First-principles data

LuZnGe [P63/mmc], on the lattice of LaZnGe / optB86b-vdW / density of electronic states g(E) within roughly 0.2 eV on either side of the Fermi level: 0.449 states/eV per atom
HfTi2C2 [P3m1] / r²SCAN / density of electronic states g(E) within roughly 0.2 eV on either side of the Fermi level: 0.339 states/eV per atom
KNi2Se2 [I4/mmm], in the unit cell of KNi2S2 / LDA / density of electronic states g(E) within roughly 0.2 eV on either side of the Fermi level: 1.011 states/eV per atom
YbFeIn5 [P4/mmm] / r²SCAN (remark: not the ground state; doubtful: two programs disagree under PBEsol) / density of electronic states g(E) within roughly 0.2 eV on either side of the Fermi level: 0.473 states/eV per atom
YPt3Ge [P4mm] / r2SCAN+rVV10 / density of electronic states g(E) within roughly 0.2 eV on either side of the Fermi level: 0.396 states/eV per atom
Zr3ReAl3Si2 [P-62m], +3% uniaxial strain along [0001] / r²SCAN / density of electronic states g(E) within roughly 0.2 eV on either side of the Fermi level: 0.506 states/eV per atom / strain-induced change in total energy: 9.076 meV/atom / uniaxial stress σ (positive in tension): 5.759 GPa
NiAg6 [R-3m] / OFR2 / density of electronic states g(E) within roughly 0.2 eV on either side of the Fermi level: 0.377 states/eV per atom
CeRu2As2 [I4/mmm] / GGA-PBEsol (remark: doubtful) / density of electronic states g(E) within roughly 0.2 eV on either side of the Fermi level: 1.755 states/eV per atom